La2YIn3Te6 (C2/m) by r2SCAN meta-GGA → hole effective mass m$_h$* harmonically averaged over directions 0.210 m_e
Ti5WCo4 (P4/mmm), (110) surface, 8.5 Å film by HISS → WF 4.48 eV
FeCoPdNi (P4mm), (110)-oriented surface, thickness t = 7.2 Å by r2SCAN meta-GGA → N(E) within ~0.2 eV of E$_F$ 0.726 states/eV per atom, spin polarization around the Fermi energy -63.40 %, largest on-site spin moment 3.219 μ_B
Y$_3$ScBiTe$_3$ (Amm2) by LAK → N(E) within ~0.4 eV of E$_F$ 0.555 states/eV per atom
Cd3Hg2ZnTe6 (Pm), neutral Hg vacancy (site 2 of 2), 24-atom cell, from the pure elements by r2SCAN meta-GGA → formation energy E$_f$ 1.91 eV
MgGa$_2$Te$_4$ (R$\bar{3}$m), sheet, 1L by HISS → conduction band minimum below the vacuum level 3.93 eV
Cu3Au-type VPt$_3$, (311)-oriented surface, thickness t = 7.0 Å by r2SCAN meta-GGA → N(E) within ~0.2 eV of E$_F$ 0.818 states/eV per atom, spin polarization around the Fermi energy 40.60 %, largest on-site spin moment 1.754 μ_B
AuRhO$_2$ (P6$_3$/mmc), (10$\bar{1}$0)-oriented surface, thickness t = 5.3 Å by HISS+SOC → calculated smallest valence-to-conduction band gap at the same k-point 1.618 eV
Ba$_2$CPNBr$_2$ (Cm) by r2SCAN meta-GGA → volume per atom 30.7 Å³ per atom
Ru3Ir8 (C2/m) by r2SCAN meta-GGA → N(E) within ~0.4 eV of E$_F$ 0.876 states/eV per atom
Au5Sn (R32), Ni substituting for Sn, 1 in 4 by DFT-LDA (remark: doubtful: it includes the strain energy of another functional's geometry) → substitution energy 1.17 eV
LaAu$_2$Zn$_2$ (I4/mmm) by r2SCAN+SOC → calculated bandgap 0.00 eV
Mn$_2$Au$_3$ (Fmmm) by PBEsol+DMFT → largest long-lived d-shell local moment in the paramagnetic state 3.814 μ_B, largest unscreened (instantaneous) d-shell local moment 3.910 μ_B
Ag$_5$ZnIn (P4/mmm), Si-for-In substitution (SiIn), 1 out of 4 by WC → N(E) within ~0.4 eV of E$_F$ 0.330 states/eV per atom
MnFe$_2$Pt$_2$Ni$_5$ (P4/mmm), Cu-for-Ni substitution (CuNi) (next to 4 Fe, 4 Ni and 4 Pt), 20% Cu doping by DFT-LDA → N(E) within ~0.4 eV of E$_F$ 1.553 states/eV per atom, spin polarization around the Fermi energy -2.69 %, total magnetization of the cell 4.431 μ_B, largest on-site spin moment 2.648 μ_B
Sc$_5$Ir$_4$In (P4/mmm) by vdW-DF-cx → calculated bandgap 0.00 eV
ZrWMoN$_2$ (Cc) by vdW-DF-cx → N(E) within ~0.2 eV of E$_F$ 0.443 states/eV per atom
MgY$_2$Ni (P4/mmm), Al-for-Ni substitution (AlNi), 25% Al doping by HSE06 hybrid DFT → N(E) within ~0.4 eV of E$_F$ 0.574 states/eV per atom
BaNiSi (P4/nmm) by DFT (PBEsol) → N(E) within ~0.2 eV of E$_F$ 0.737 states/eV per atom, Hill shear modulus 14.06 GPa, Hill Young's modulus E$_H$ 34.98 GPa, elastic stiffness c11 83.48 GPa, elastic stiffness c12 -0.19 GPa, elastic stiffness c13 10.47 GPa
Li2HCl (R-3m), (11-20) surface, 8.3 Å film by r2SCAN meta-GGA → conduction band minimum below the vacuum level 1.33 eV
HfMn$_8$Al$_3$ (P3m1), In-for-Al substitution (InAl) (next to 3 Al, 1 Hf and 12 Mn), 1 out of 9 by r2SCAN meta-GGA (remark: doubtful: the cells may be in different spin or electronic states, so their differences needn't come from the stated change) → N(E) within ~0.4 eV of E$_F$ 0.648 states/eV per atom, spin polarization around the Fermi energy -27.21 %, total magnetization of the cell 84.27 μ_B, largest on-site spin moment 3.860 μ_B
AuPO$_4$ (C2/c), Pt-for-Au substitution (PtAu), 1 out of 6 by DFT-LDA → calculated energy gap between occupied and unoccupied states 0.020 eV
In$_6$GaAs$_3$Sb$_4$ (Cm) by DFT (PBEsol) → volume per atom 30.8 Å³ per atom
Si7C (Pm), Mg substituting for Si (site 2 of 7), 1 in 28 by HISS → N(E) within ~0.4 eV of E$_F$ 0.068 states/eV per atom